Simulation summary

Task: estimate the PBEsol result for interstitial O in a stack of monoclinic HfO2(010) between TiN(001) electrodes with 7.5 more O per nm² (in the electrode's outer plane at interface 2, 9.4×10¹³ per cm²) (remark: one site in one model; the defect moves or rebonds away from this site).
Answer: qB(O), the net Bader charge -1.23 e

Q: What does LAK give for O-for-N substitution in the TiN(001)/a-ZrO2/TiN(001) stack (in the electrode's outer plane at interface 1, at a site bonded to 5 Ti, 8.6×10¹³ per cm²) (remark: one site in one model)?
A: The qB(O), the net Bader charge is -1.44 e.

Task: estimate the r2SCAN+rVV10 result for a neutral O atom on N's site in bare GaN(10-10) with an in-plane strain of +3.0% (1.40 nm² cell).
Answer: Bader charge of the O atom (in the top atomic layer) -1.33 e, Bader charge of the O atom (in the second atomic layer) -1.33 e, Bader charge of the O atom (in the third atomic layer) -1.34 e and Bader charge of the O atom (in the sixth atomic layer) -1.34 e